[r²SCAN+U] orthorhombic CuNi3O4 in Cmmm, orthorhombic (remark: the magnetic order is undecided): maximum local magnetic moment = 1.66 Bohr magnetons, volume magnetization μ0M = 0.00 T
[r²SCAN] rhombohedral TiVOs6B16 in R3m, rhombohedral: magnetic moment per atom = 0.00 μ_B/atom
[r²SCAN+U] monoclinic Y2AlMoO6 in P21/c, monoclinic: modulus of rigidity = 93 GPa, Young's modulus = 241 GPa
[HSE06] rhombohedral YIrH6 in R-3m, rhombohedral: calculated minimum direct band gap = 3.79 eV
[Boltzmann equation in PET-MAD, on a structure that the potential relaxed and DFT didn't] rhombohedral GaGe2Si4As in R3m, rhombohedral, temperature: 300: average phonon thermal conductivity at 300 K from Boltzmann transport with an ML potential = 49.24 W m⁻¹ K⁻¹, lattice contribution to the thermal conductivity at 300 K, maximum over all directions (Boltzmann transport, machine-learnt potential) = 56.03 W m⁻¹ K⁻¹, LTC in the most thermally resistive direction at 300 K from the phonon Boltzmann equation with MLIP force constants = 35.67 W m⁻¹ K⁻¹, MLIP-based Boltzmann-transport lattice thermal conductivity anisotropy (highest/lowest direction) at 300 K = 1.57, average isotopically pure lattice thermal conductivity at 300 K (BTE, machine-learning potential) = 53.21 W m⁻¹ K⁻¹, MLIP-BTE average phonon linewidth normalized by frequency at 300 K = 0.35 %
[G0W0 from PBEsol] tetragonal ZnGa4N5 in I-4, tetragonal, start: PBEsol: G_0W_0(PBEsol) QP spectral weight Z at the Fermi energy = 0.6, G0W0/PBEsol relative band narrowing at EF = 0.00 %, G0W0 occupied bandwidth (PBEsol starting point) = 6.87 eV
[HSE06] tetragonal MgCdZn2Se4 in I-42m, tetragonal, temperature: 300: phonon thermal conductivity in the direction of highest conductivity at 300 K from HSE06 Boltzmann transport calculations = 8.06 W m⁻¹ K⁻¹, average lattice thermal conductivity without isotope scattering at 300 K from the Boltzmann transport equation using HSE06 = 8.23 W m⁻¹ K⁻¹, relative contribution of four-phonon processes to the scattering of heat-carrying modes at 300 K, from the Boltzmann transport equation with HSE06 = 14.9 %, mean free path above which phonons carry half of the heat at 300 K (Boltzmann transport, HSE06) = 121.5 nm, lattice contribution to the a-axis thermal conductivity at 300 K (HSE06 + BTE) = 8.06 W m⁻¹ K⁻¹, lattice contribution to the thermal conductivity along b at 300 K (Boltzmann transport, HSE06 hybrid functional) = 8.06 W m⁻¹ K⁻¹
[r²SCAN+rVV10] trigonal MgCd2P2 in P-3m1, trigonal: B0 = 69 GPa
[r²SCAN] hexagonal Cu4CdSn in P63mc, hexagonal: calculated VBM–CBM gap = 0.00 eV
[at 0 K, the Pockels tensor] KTlSe in Pbcm: max. clamped EO coefficient rij = 0.00 pm/V, maximum clamped electro-optic figure of merit n³r/ε (ε along the field) = 0.00 pm/V, maximum clamped electro-optic figure of merit n³r = 0.00 pm/V
[r²SCAN+rVV10] monoclinic As2TeS2 in P21, monoclinic: magnetic moment per atom = 0.00 μ_B/atom
[r²SCAN] cubic FeCoNiGa in F-43m, cubic: average volume per atom = 11.7 Å³/atom
[PBEsol+U] Mn2TiO6 in P1 (remark: without LO-TO splitting): highest optical phonon frequency at Γ = 782 cm^-1
[r²SCAN+rVV10] rhombohedral Al6Sb4Te3 in R3, rhombohedral: E_form = -0.33 eV atom⁻¹
[isotropic Eliashberg theory in r²SCAN] ZrNb2N in P4/nmm: Tc (isotropic Migdal–Eliashberg) = 11.1 K
[r²SCAN's bands fitted to HSE06's (with spin-orbit coupling)] monoclinic Na2InAlSn4 in P21, monoclinic, temperature: 900, bands: hse06, carriers: electrons, doping: 19: Eg of the adopted band structure in HSE06 with spin-orbit interaction = 0.53 eV